First-principles data

We ran r2SCAN+rVV10 on a surface O atom (bonded to Si, and to Al of the adsorbate; 1.5 Å below the adsorbate-free surface's top heavy atom) beside reacted AlCl3 (split into AlCl2 (on O) and CH3Cl (with CH3 from the slab, with no bond to the surface)) on α-cristobalite SiO2(101) with 4.9 OCH3 per nm² (coverage 0.61 per nm²) (remark: other products may be lower) and found that its bond length O-Si is 1.59 Å and its bond length O-Al (to the adsorbate) is 1.70 Å.